{"formula": "Mo3S3Se2Te", "sg": "Cm", "case": "-0.75% biaxial strain in the (001) plane", "xc": "r2SCAN+D3(BJ)", "wavenumber of the lowest-lying optical phonon at the Brillouin zone centre (negative if imaginary) [cm^-1]": 98.57}